DFT results

| Formula | Symmetry | Case | Method | Theoretical band gap [eV] |
|---|---|---|---|---|
| Li3CeBi2 | P-3m1 | (10-10) surface, 12.1 Å film | HSEsol | 0.2 |
| AsGaIn5NP4 | R3 | - | r2SCAN+D3(BJ)-ATM | 0.4 |
| Zn3Zr2(110) slab | Fdd2 | 7.7 Å film | PBEsol | 0.0 |
| Li2HCl | R-3m | - | HSE06@PBE | 5.1 |